First-principles data

r2SCAN+rVV10 run on MoCl₅/r-SnO₂(110) (clean), not dissociated, surface concentration 0.78E14 cm-2 (remark: the gap nearly closes, so it's sensitive to the cell and method; at best metastable, as a reacted form is lower in r2SCAN+rVV10) finished: shortest bond from adsorbate Cl to surface Sn = 2.47 angstrom, shortest bond from adsorbate Mo to surface O = 2.12 angstrom, largest Δr(Mo–Cl) upon adsorption = 0.384 angstrom